{"formula": "Mn₁₂Ge₅", "sg": "R32, no. 155", "case": "(11-20) surface plane", "xc": "DFT (r2SCAN)", "surface energy σ [J/m²]": 1.4}
{"formula": "Bi14O20(SO4)", "sg": "Cm", "case": "(010) surface", "xc": "r2SCAN+rVV10", "surface energy σ [J/m²]": 0.8}
{"formula": "RbSrCl3", "sg": "Pm-3m", "case": "(110) surface", "xc": "r2SCAN+rVV10", "remark": "perhaps lowered by a distortion", "surface energy σ [J/m²]": 0.2}
{"formula": "ZrTi₂Ni", "sg": "Cmcm, no. 63", "case": "(132) surface plane, spin polarisation off", "xc": "DFT (r2SCAN)", "surface energy σ [J/m²]": 2.2}
{"formula": "Mn₅O₈", "sg": "C2/m, no. 12", "case": "(31-1) surface plane", "xc": "r2SCAN+U", "surface energy σ [J/m²]": 1.0}
{"formula": "Zn₂Fe₂OTe₃", "sg": "P-4m2, no. 115", "case": "(100) surface plane", "xc": "DFT (r2SCAN)", "surface energy σ [J/m²]": 0.2}
{"formula": "LiSi₂P₃", "sg": "Cc, no. 9", "case": "(021) surface plane", "xc": "DFT (r2SCAN)", "surface energy σ [J/m²]": 0.8}
{"formula": "Ir₃Si₂", "sg": "P-3m1, no. 164", "case": "(0001) surface plane", "xc": "DFT (r2SCAN)", "surface energy σ [J/m²]": 2.2}
{"formula": "B19 TiPd", "sg": "Pmma, no. 51", "case": "(001) surface plane", "xc": "DFT (r2SCAN)", "surface energy σ [J/m²]": 1.7}
{"formula": "Tl₈S₃I₂", "sg": "C2/m, no. 12", "case": "(100) surface plane", "xc": "r2SCAN+rVV10", "surface energy σ [J/m²]": 0.2}
{"formula": "Ba₂Cu₆P₅", "sg": "I4/mmm, no. 139", "case": "(105) surface plane", "xc": "DFT (r2SCAN)", "surface energy σ [J/m²]": 0.7}
{"formula": "MgRhSb", "sg": "F-43m, no. 216", "case": "(100) surface plane", "xc": "DFT (PBEsol)", "surface energy σ [J/m²]": 1.3}
{"formula": "MnTi₃Se₆", "sg": "R-3, no. 148", "case": "(2-1-13) surface plane", "xc": "DFT (r2SCAN)", "surface energy σ [J/m²]": 0.4}
{"formula": "Ca₂CuIn₃", "sg": "Cm, no. 8", "case": "(11-2) surface plane", "xc": "DFT (r2SCAN)", "remark": "perhaps lowered by a distortion", "surface energy σ [J/m²]": 0.8}
{"formula": "ZnInAsSe", "sg": "P-4m2, no. 115", "case": "(001) surface plane", "xc": "r2SCAN+rVV10", "remark": "may be polar", "surface energy σ [J/m²]": 1.5}
{"formula": "TiTa5C3", "sg": "C2/m", "case": "(010) surface", "xc": "DFT (r2SCAN)", "surface energy σ [J/m²]": 3.1}
{"formula": "Mn₂Al₃", "sg": "P4₁32, no. 213", "case": "(111) surface plane", "xc": "DFT (r2SCAN)", "surface energy σ [J/m²]": 1.5}
{"formula": "Mn₂Pd₃", "sg": "Cmmm, no. 65", "case": "(401) surface plane", "xc": "DFT (r2SCAN)", "surface energy σ [J/m²]": 1.8}
{"formula": "Li2CaSiO4", "sg": "I-42m", "case": "(100) surface", "xc": "r2SCAN+rVV10", "surface energy σ [J/m²]": 1.4}
{"formula": "chalcopyrite lithium aluminum telluride", "case": "(110) surface plane", "xc": "r2SCAN+rVV10", "surface energy σ [J/m²]": 0.5}
{"formula": "HfVO₄", "sg": "P2/c, no. 13", "case": "(010) surface plane", "xc": "DFT (r2SCAN)", "surface energy σ [J/m²]": 1.0}
{"formula": "KSi3As3", "sg": "Pbam", "case": "(010) surface", "xc": "DFT (r2SCAN)", "surface energy σ [J/m²]": 0.3}
{"formula": "Nb₄CoSi", "sg": "P4/mcc, no. 124", "case": "(101) surface plane, spin polarisation off", "xc": "DFT (r2SCAN)", "surface energy σ [J/m²]": 2.6}
{"formula": "Ca₃Ga₂O₆", "sg": "P2₁/c, no. 14", "case": "(101) surface plane", "xc": "DFT (r2SCAN)", "remark": "perhaps lowered by a distortion", "surface energy σ [J/m²]": 1.0}